DFT results

Q: What does r2SCAN give for Ta2WAl9 (space group Fmmm)?
A: The energy of formation is -0.29 eV/atom.

Task: estimate the HSE06 result for MgLa2HfO6 (space group R-3).
Answer: energy of formation -3.44 eV/atom

Task: estimate the HSE06 result for VFeO3 (space group R3) (remark: doubtful).
Answer: energy of formation -2.26 eV/atom

Q: What does rev-vdW-DF2 give for Cd2HgZnTe4 (space group Pm)?
A: The energy of formation is -0.30 eV/atom.

Q: What does vdW-DF3-opt2 give for NbPd2Sn (space group Fm-3m)?
A: The energy of formation is -0.30 eV/atom.

Task: estimate the HSE06 result for Au2Ga2P2SbAs (space group P2).
Answer: energy of formation -0.04 eV/atom

Q: What does vdW-DF3-opt1 give for Sr2Ag6AlGa3 (space group P-6m2)?
A: The energy of formation is -0.26 eV/atom.

Q: What does r2SCAN give for Na3BiS4 (space group I-42m)?
A: The energy of formation is -0.78 eV/atom.